| Formula | Symmetry | Functional | Result |
|---|---|---|---|
| Y2IrInC (yttrium iridium indium carbide) | P4/mmm, #123 | DFT-r2SCAN | elastic stiffness constant C11 177 GPa; elastic stiffness constant C12 30.4 GPa; elastic stiffness constant C13 80.3 GPa; elastic stiffness constant C33 365 GPa; elastic stiffness constant C44 48.2 GPa; elastic stiffness constant C66 18.6 GPa |
| intermetallic MnRh5Cu2 | I4/mmm, #139 | DFT-r2SCAN | elastic stiffness constant C11 320 GPa; elastic stiffness constant C12 167 GPa; elastic stiffness constant C13 180 GPa; elastic stiffness constant C33 264 GPa; elastic stiffness constant C44 135 GPa; elastic stiffness constant C66 121 GPa |
| intermetallic Ca2Cu2Al3 | C2/m, #12 | DFT-r2SCAN | elastic stiffness constant C46 1.4 GPa |
| ZnNi9O10 (zinc nickel oxide) | P-1, #2 | r2SCAN+U | elastic stiffness constant C11 344 GPa; elastic stiffness constant C12 146 GPa; elastic stiffness constant C13 142 GPa; elastic stiffness constant C22 350 GPa; elastic stiffness constant C23 134 GPa; elastic stiffness constant C33 357 GPa |